Calculated properties

According to r²SCAN-D4//ωB97X-D3(BJ), the gas-phase dissociative ionization e⁻ + AsMe2(NiPr2) → AsMe2 + NiPr2⁺ (rearranged) + 2 e⁻ (remark: not checked against measurements) has a thermochemical threshold at 0 K of 6.80 eV. According to r²SCAN+rVV10//rev-vdW-DF2, the CF3C(O)2CHC(CF3)O(ads) → hfac(ads) + O(ads) step on the Rh(100) surface (hfac: hexafluoroacetylacetonate) (remark: the same calculation in rev-vdW-DF2 missed its lab check; the barrier may be too low, as DFT didn't follow the whole path) has a transition-state energy relative to the adsorbed reactant of 0.52 eV. According to r²SCAN+rVV10, TDMAH adsorbed on clean Re(0001) (non-dissociative adsorption, θ = 0.95 nm⁻²) has a Bader charge on the adsorbate (net, positive for electron loss) of -0.14 e and an adsorbate-induced work function change of -1.81 eV. According to PBEsol on r²SCAN+rVV10 geometries, a free-standing (101) film of 8 cation layers cut from polar orthorhombic (Pca21) Hf0.5Zr0.5O2 (polar axis c, Hf and Zr in alternate planes, with 1 × (O added as a peroxide) on each face per 37 Å² cell) (remark: not checked against measurements; it may have no barrier to the lower form; only metastable) has a vacuum level of the positively polarized surface relative to the negatively polarized surface of -2.07 eV. At the LAK on r²SCAN geometries level, an O atom (bonded to 1 Ga and 2 Zn; 2.21 Å from the defect) at an O vacancy holding two H (charge +2; as one H on metal and a hydroxyl; the missing O was bonded to 2 Ga and 1 Zn; nearest metals Ga at 1.7 Å, Zn at 2.0 Å, Ga at 2.9 Å, Zn at 3.0 Å and Ga at 3.3 Å) in Ga-Zn-O in the amorphous phase (Ga:Zn at. ratio 1:5) (remark: such values missed their lab check; a learned potential made the glass; the sign means little, as η is near 1) shows a ¹⁷O quadrupolar coupling constant C_Q of -3.88 MHz. According to PBE0-D3(BJ)//ωB97X-D3(BJ), the gas-phase dissociative ionization e⁻ + VH(NHMe)3 → VH(NHMe)2⁺ + NHMe + 2 e⁻ (remark: not checked against measurements) has a thermochemical threshold at 0 K of 9.92 eV. According to r²SCAN on HSE06 geometries, the (Mg_{C}–N_{C}) defect complex in diamond (C) (charge +1, spin 1, about C3v symmetry, nucleus: Mg with 1 N at 1.80 Å and 11 C at 1.87 to 2.55 Å, part of the defect, 1.87 Å from the atom with the most spin) has a ²⁵Mg NQCC of -15.6 MHz and an integrated spin magnetization in the atom's Voronoi volume of 0.121 electrons. At the optB88-vdW//rev-vdW-DF2 level, the reaction Al(CH3)3* → Al(CH3)2* + CH3* on Al-terminated RuAl(100) precovered with 1.9 tmm per nm² (1.07 nm² cell, tmm: trimethylenemethane) (remark: the same calculation in rev-vdW-DF2 missed its lab check on clean surfaces' barriers) shows a reverse barrier referenced to the products adsorbed separately of 0.79 eV.